β-Fe2Mo3O12; r²SCAN+U; phonon free energy Fph(50 K): 71 meV per atom; phonon free energy Fph(100 K): 69 meV per atom; phonon free energy Fph(200 K): 58 meV per atom; phonon free energy Fph(298 K): 39 meV per atom; phonon free energy Fph(600 K): -53 meV per atom; phonon free energy Fph(1000 K): -229 meV per atom
rubidium silver fluoride (Rb2AgF5) (P4/mmm); r²SCAN; phonon free energy Fph(50 K): 33 meV per atom; phonon free energy Fph(100 K): 28 meV per atom; phonon free energy Fph(200 K): 6 meV per atom; phonon free energy Fph(298 K): -27 meV per atom; phonon free energy Fph(600 K): -168 meV per atom; phonon free energy Fph(1000 K): -414 meV per atom
gold iridium sulfide (AuIr5S8) (F-43m); r²SCAN; phonon free energy Fph(50 K): 42 meV per atom; phonon free energy Fph(100 K): 39 meV per atom; phonon free energy Fph(200 K): 24 meV per atom; phonon free energy Fph(298 K): -1 meV per atom; phonon free energy Fph(600 K): -118 meV per atom; phonon free energy Fph(1000 K): -331 meV per atom
potassium palladium phosphide (K2PdP2) (Cmcm); r²SCAN+rVV10; phonon free energy Fph(50 K): 30 meV per atom; phonon free energy Fph(100 K): 25 meV per atom; phonon free energy Fph(200 K): 3 meV per atom; phonon free energy Fph(298 K): -30 meV per atom; phonon free energy Fph(600 K): -173 meV per atom; phonon free energy Fph(1000 K): -422 meV per atom
TiVO4 (C2/m); r²SCAN+U; phonon free energy Fph(50 K): 75 meV per atom; phonon free energy Fph(100 K): 74 meV per atom; phonon free energy Fph(200 K): 67 meV per atom; phonon free energy Fph(298 K): 54 meV per atom; phonon free energy Fph(600 K): -21 meV per atom; phonon free energy Fph(1000 K): -175 meV per atom
calcium germanide (CaGe3) (I4/mmm); r²SCAN; phonon free energy Fph(50 K): 23 meV per atom; phonon free energy Fph(100 K): 18 meV per atom; phonon free energy Fph(200 K): -5 meV per atom; phonon free energy Fph(298 K): -41 meV per atom; phonon free energy Fph(600 K): -193 meV per atom; phonon free energy Fph(1000 K): -454 meV per atom
FeSbO2F2 (C2/c); r²SCAN+U; phonon free energy Fph(50 K): 57 meV per atom; phonon free energy Fph(100 K): 55 meV per atom; phonon free energy Fph(200 K): 45 meV per atom; phonon free energy Fph(298 K): 26 meV per atom; phonon free energy Fph(600 K): -70 meV per atom; phonon free energy Fph(1000 K): -253 meV per atom
BaLaGaO4 (P212121); r²SCAN; phonon free energy Fph(50 K): 52 meV per atom; phonon free energy Fph(100 K): 49 meV per atom; phonon free energy Fph(200 K): 35 meV per atom; phonon free energy Fph(298 K): 12 meV per atom; phonon free energy Fph(600 K): -96 meV per atom; phonon free energy Fph(1000 K): -296 meV per atom